DFT results

formula	case	method	remark	mean optical permittivity
monoclinic (P21/c) Hf0.5Zr0.5O2 with Ga on 3.12% of the cation sites, Sc on 3.12% of the cation sites and compensating vacancies on 1.56% of the O sites	stress-free, one quasi-random Hf15Zr15GaScO63 cell	DFT (r2SCAN)	not checked against measurements	4.66